At the LAK on r2SCAN geometries level, an H atom (neighbours In at 1.83 Å (which has 3 O), In at 1.97 Å (5 O); nearest O at 2.67 and 2.69 Å) at an O vacancy holding one H (charge +1; as H on metal; the missing O was bonded to 2 In and 1 Zn; nearest metals Zn at 2.1 Å, In at 2.1 Å, In at 2.1 Å, Ga at 3.0 Å and Zn at 3.5 Å) in non-crystalline InGaZnO4 formed by cooling at 3 kelvin per picosecond (remark: such values missed their lab check, which had only other elements; a learned potential made the glass) shows a quadrupole coupling C_Q of ²H of 0.063 MHz and a field-gradient asymmetry η of 0.23.